Simulation summary

1. ZnLiFrPo₂ in I4̄m2, #119: r2SCAN shifted to the HSE06 gap with spin–orbit coupling refractive index at 589 nm (E ⊥ c) 3.12, refractive index along the c axis at 589 nm 2.82
2. InRb₆P₃S₁₄ in C2/c, #15: r2SCAN+rVV10 shifted to the HSE06 gap n at 589 nm along the indicatrix axis 22° from the crystallographic c axis 2.07, refractive index for 589 nm light polarised parallel to the b-axis 2.10, 589 nm refractive index along an indicatrix axis inclined at 39° to a 2.23
3. C8H9N3O2S2 in P-1: r2SCAN+rVV10 shifted to the HSE06 gap 589 nm refractive index along an indicatrix axis inclined at 21° to a 1.61, n at 589 nm along the indicatrix axis 46° from the crystallographic c axis 1.93, index of refraction at 39° to the b-axis for a wavelength of 589 nm 2.29
4. Sn₂GeS₄ in P2₁/c, #14: r2SCAN+rVV10 shifted to the HSE06 gap refractive index for 589 nm light polarised parallel to the b-axis 3.04, 589 nm refractive index along an indicatrix axis inclined at 8° to a 3.04, index of refraction at 589 nm almost perpendicular to the ab-plane 3.15
5. Tb₂Te₄O₁₁ in C2/c, #15: r2SCAN shifted to the HSE06 gap n at 589 nm along the indicatrix axis 46° from the crystallographic c axis 2.00, refractive index for 589 nm light polarised parallel to the b-axis 2.14, 589 nm refractive index along an indicatrix axis inclined at 30° to a 2.26
6. YPO4·2H2O in C2/c: r2SCAN+rVV10 shifted to the HSE06 gap 589 nm refractive index along an indicatrix axis inclined at 51° to a 1.63, refractive index for 589 nm light polarised parallel to the b-axis 1.64, n at 589 nm along the indicatrix axis 25° from the crystallographic c axis 1.66
7. fluorotribromomethane (CBr₃F) in Pnma, #62: r2SCAN+rVV10 shifted to the HSE06 gap index of refraction for a-polarized light (589 nm) 1.69, refractive index for 589 nm light polarised parallel to the b-axis 1.88, refractive index along the c axis at 589 nm 1.84
8. Ca2OBrF in C2/m: r2SCAN shifted to the HSE06 gap n at 589 nm along the indicatrix axis 18° from the crystallographic c axis 1.72, refractive index for 589 nm light polarised parallel to the b-axis 1.75, 589 nm refractive index along an indicatrix axis inclined at 55° to a 1.77
9. Pb₂RaBrF₅ in P4/nmm, #129: r2SCAN shifted to the HSE06 gap with spin–orbit coupling refractive index at 589 nm (E ⊥ c) 1.99, refractive index along the c axis at 589 nm 1.93
10. CoNiLiF₆ in P4₂nm, #102: r2SCAN+U shifted to the HSE06 gap refractive index at 589 nm (E ⊥ c) 1.69, refractive index along the c axis at 589 nm 1.68
11. KBa2PaO5 in Immm: r2SCAN shifted to the HSE06 gap with spin–orbit coupling index of refraction for a-polarized light (589 nm) 1.86, refractive index for 589 nm light polarised parallel to the b-axis 1.86, refractive index along the c axis at 589 nm 1.92
12. IrPa₃Cs₂O₁₂ in C2/m, #12: r2SCAN shifted to the HSE06 gap index of refraction at 589 nm almost perpendicular to the ab-plane 2.06, refractive index for 589 nm light polarised parallel to the b-axis 2.37, 589 nm refractive index along an indicatrix axis inclined at 6° to a 2.51
13. LiCu2AsS4 in I-42m: r2SCAN shifted to the HSE06 gap refractive index at 589 nm (E ⊥ c) 3.30, refractive index along the c axis at 589 nm 3.74
14. Fe₂HgBr₈ in C2/m, #12: r2SCAN+U+rVV10 shifted to the HSE06 gap refractive index for 589 nm light polarised parallel to the b-axis 2.16, n at 589 nm along the indicatrix axis 15° from the crystallographic c axis 2.36, 589 nm refractive index along an indicatrix axis inclined at 18° to a 2.41
15. Cu₂AgF₅ in Cmcm, #63: r2SCAN shifted to the HSE06 gap index of refraction for a-polarized light (589 nm) 1.84, refractive index for 589 nm light polarised parallel to the b-axis 1.60, refractive index along the c axis at 589 nm 1.81
16. Nb₄Ca₅O₁₅ in P3̄m1, #164: r2SCAN shifted to the HSE06 gap refractive index at 589 nm (E ⊥ c) 2.20, refractive index along the c axis at 589 nm 2.11